Computed values

Task: estimate the DFT (r2SCAN) result for the (130) surface of BaPd5Sb4 (P4/n) (remark: perhaps lowered by a distortion).
Answer: specific surface energy 0.59 J m⁻²